First-principles data

compound & symmetry & case & theory & remark & result \\
\hline
Zn3Te2S & No. 9 & - & r2SCANh & without LO-TO splitting & highest phonon wavenumber at q = 0 (without LO–TO splitting) 293 cm⁻¹ \\
Sc2TiB5 & No. 63 & spin-orbit: if heavy & r²SCAN & - & minimum over directions of the phonon-limited resistivity ρ at 300 K (r2SCAN, with SOC correction if any) 9.77 micro-ohm cm; ρ_max/ρ_min over directions (r2SCAN, SOC-corrected where applicable) 2.63; electron-phonon resistivity at 77 K in the Ziman approximation 0.53 micro-ohm cm; phonon-limited TCR at 300 K (r2SCAN, including any SOC correction) 0.522 % per K; r2SCAN Drude scattering time τ of electrons at 300 K, including any SOC correction 18.3 fs; r²SCAN intraband plasma frequency with spin-orbit coupling correction, if any 4.35 eV \\
Pt2TeSe & No. 94 & - & HSE06 & - & calculated direct band gap 0.98 eV; mass density 11.31 g/cm^3 \\
Sr4MgPd & No. 216 & wavelength: 633, thickness: 10 & r²SCAN & - & minimum ħω_p over polarizations 1.84 eV; ratio of the second-largest to the largest principal plasma energy 1; optical reflectivity at a wavelength of 633 nm 65 %; plasmonic figure of merit −ε′/ε″ at 633 nm 0.95; lightness index L* 82; color coordinate a* -1 \\
SnBi3 & No. 229 & - & r2SCAN+rVV10 & - & E_f 0.07 eV/atom \\
ScWB4 & No. 55 & - & r²SCAN & - & ΔE vs. competing phases 117 meV atom⁻¹ \\
KSr3Ti2Ta2O12 & P4/mmm & - & r²SCAN & - & √⟨v_F²⟩ 3.92 10⁵ m/s \\
MgPdSn & No. 62 & (102) facet & r²SCAN & - & surface formation energy 1.00 J m⁻² \\
LiPd2Cu2 & R-3m & - & r²SCAN & - & volume per atom 12.8 Å^3/atom \\
MgGa(CN2)2(OH) & No. 9 & - & r2SCANh & - & volume per atom 10.4 Å^3/atom \\
CuSbTeSe & P21/m & - & r²SCAN & - & calculated Kane energy at the minimum direct band gap 0.14 eV \\
NiPdO2 & No. 98 & temperature: 300 & Boltzmann equation in r2SCAN+U & without scattering by spins & mean phonon thermal conductivity κph at 300 K calculated using r2SCAN with a Hubbard U correction 27.7 W m⁻¹ K⁻¹; lowest directional κL at 300 K (r2SCAN+U, phonon BTE) 26.79 W m⁻¹ K⁻¹; ratio of maximum to minimum directional lattice thermal conductivity at 300 K from the Boltzmann transport equation with r2SCAN+U 1.05 \\
CeInNSe2 & R-3m & carriers: electrons & HSE06 & - & me* (HSE06, lightest direction) 20.3 m_0; HSE06 electron effective mass along the heaviest direction 41.65 m_0; assured m*_DOS,e (HSE06) 2.70 m_0; electron Fermi-surface complexity factor calculated with the HSE06 hybrid functional 0.2; assured HSE06 conduction-band complexity factor 0.2; smallest HSE06-calculated vertical energy difference between the electron band and the next band near the CB edge 0.04 eV \\
Mg3V2O8 & No. 64 & (130) facet & r²SCAN & - & ionisation energy 7.67 eV \\
pseudo-scheelite CsReO4 & - & temperature: 300 & Boltzmann equation in r2SCAN+rVV10 & - & mean relative phonon linewidth at 300 K (BTE, r2SCAN) 38.22 % \\
Pt3Zn2Ga & No. 47 & - & optB86b-vdW & - & E_f -0.56 eV/atom \\
GdAu3O6 & No. 186 & - & HSE06, on the structure from r2SCAN, of the electrons alone, at long wavelengths & - & HSE06-calculated refractive-index anisotropy Δn 0.583; refractive index from the HSE06 hybrid functional 2.308 \\
Ta3Ga2 & No. 127 & spin-orbit: if heavy & the bands' velocities (r2SCAN, with PBEsol's spin-orbit correction) & - & r2SCAN plasma frequency 3.66 eV \\
Tl2GeTe4 & No. 62 & (301) facet & r2SCAN+rVV10 & perhaps lowered by a distortion & surface formation energy 0.33 J m⁻² \\
cubic RbNiF3 & Pm-3m & - & HSE06 & - & ω_max(Γ) in HSE06 without LO-TO splitting 362 cm⁻¹; maximum IR mode intensity calculated with HSE06 543 km/mol per formula unit; volume-normalised total infrared band strength at the HSE06 level 14.98 km/mol per Å³; HSE06 intensity of the strongest IR band as a share of the total IR intensity 53 %; frequency ω of the mode with the highest IR intensity at the HSE06 level 247 cm⁻¹ \\
Ge(TeO3)2 & No. 14 & - & derived from HSE06, and from the Bethe-Salpeter equation (on r2SCAN's bands, from G0W0's gap), with any spin-orbit correction & - & lowest bright exciton energy (incl. any SOC shift) 5.25 eV \\
calcite-type TiBO3 & No. 167 & - & r²SCAN & - & modulus of elasticity in shear 78 GPa; tensile modulus 205 GPa \\
BeAl2SiN4 & I-42m & - & HSE06 & - & calculated direct band gap 4.69 eV \\
Zn5BeSe4Br4 & No. 35 & - & HSE06 & - & calculated direct band gap 3.34 eV; mass density 4.23 g/cm^3; ΔE vs. competing phases 24 meV atom⁻¹ \\